| formula | space group | case | functional | remark | result |
|---|---|---|---|---|---|
| Al6AsP2Sb3 | C2/m, no. 12 | - | PET-OMAD-S (machine-learned potential) | - | min. optical phonon freq. at Γ (imag. as negative) 69.35 cm⁻¹ |
| HgLi2GeS2Te2 | C2, no. 5 | - | PBEsol | - | ρ_calc 5.054 g/cm3; average nearest-neighbor distance ⟨dNN⟩ 2.411 Å; b 5.878 Å; c lattice constant 5.802 Å; lattice angle β of the conventional cell 114.8 deg |
| Hg3Mg5S5Se3 | P3m1 | - | PET-MAD-S 1.6 (machine-learned potential) | - | Voigt–Reuss–Hill shear modulus 16.98 GPa; VRH Young's modulus 46.00 GPa; elastic constant C11 75.96 GPa; elastic constant C12 45.17 GPa; elastic constant C13 36.36 GPa; elastic constant C33 86.01 GPa |
| Sc3AlN4 | Pm-3m | +4.5% biaxial strain in the (001) plane | PET-OMat-S (machine-learned potential) | - | V/N 12 Å^3/atom |
| Sn2TiHfC4 | P3m1, no. 156 | -2% biaxial strain in the (11-20) plane | GW (G₀W₀@r2SCAN) | - | calculated energy band gap 1.8 eV |
| CoCuIn3 | P3m1 | +3% biaxial strain in the (11-20) plane, other dimensions held | LDA | - | density of electronic states g(E) within roughly 0.2 eV on either side of the Fermi level 0.407 states/eV per atom |
| SnPb2STe2 | P3m1, no. 156 | - | LAK | doubtful: it relaxed to a cell whose proportions differ from the given one's by over 8% | V/N 35 Å^3/atom |
| MoW3 | Pm-3n, no. 223 | - | HSE12s | - | calculated energy band gap 0.0 eV |
| CuAu5 | P4/mmm, no. 123 | - | MACE-MPA-0 (machine-learned potential) | - | formation energy per atom 0.0 eV/atom |
| BeNaAs | P4/nmm, no. 129 | - | PET-OMat-S+D3(BJ) (machine-learned potential) | without LO-TO splitting | highest phonon wavenumber at q = 0 (without LO–TO splitting) 534 cm⁻¹ |
| Y2PtAu | Amm2 | - | LDA (VWN) | - | density of electronic states g(E) within roughly 0.2 eV on either side of the Fermi level 0.639 states/eV per atom; average Fermi velocity 4.393 10⁵ m/s |
| SrBa2O3 | Immm, no. 71 | - | HSE06 | - | calculated energy band gap 3.5 eV |
| GaIn3Au2Ti2 | Fmmm, no. 69 | - | HSE06 | - | calculated energy band gap 0.0 eV |
| YNbAl4 | F-43m | - | MACE-MPA-0 (machine-learned potential) | - | Voigt–Reuss–Hill shear modulus 78.67 GPa; VRH Young's modulus 195.2 GPa; elastic constant C11 227.6 GPa; elastic constant C12 74.17 GPa; elastic constant C44 79.99 GPa; Hill-averaged Poisson ratio 0.240 |
| ZnHg2MgTe4 | R3m, no. 160 | - | HSE06 | - | calculated minimum direct band gap 0.897 eV |
| NaInAs2O7 | C2 | - | PBEsol | - | Debye temperature derived from elastic moduli 401.9 K |
| BiIn4 | P-3m1, no. 164 | - | MACE-MPA-0 (machine-learned potential) | - | formation energy per atom 0.0 eV/atom |
| SrAg2GeSi | Fmm2 | - | PBEsol | - | V/N 20 Å^3/atom |
| InNaTe2 | P-4m2, no. 115 | - | PET-MAD-S 1.6 (machine-learned potential) | - | Voigt–Reuss–Hill shear modulus 6.00 GPa; VRH Young's modulus 16.65 GPa; elastic constant C11 47.31 GPa; elastic constant C12 9.46 GPa; elastic constant C13 18.09 GPa; elastic constant C33 38.32 GPa |
| Si4Se5SO2 | C2, no. 5 | - | r2SCAN | - | formation energy per atom -1.1 eV/atom |
| ZrSn2S6 | C2/m | - | r2SCAN+D3(BJ) | - | V/N 23 Å^3/atom |
| Ge2Sb2O | Cmc21, no. 36 | - | LDA | doubtful: it relaxed to a cell whose proportions differ from the given one's by over 8% | V/N 23 Å^3/atom |
| Ga7AlN8 | R3m | - | HSE06 | - | calculated energy band gap 3.2 eV |
| TaVIr2O8 | Immm | - | r2SCAN+rVV10 | - | density of electronic states g(E) within roughly 0.4 eV on either side of the Fermi level 0.305 states/eV per atom; spin polarisation near the Fermi level 26.30 %; largest local spin magnetic moment μ_spin 1.073 Bohr magnetons |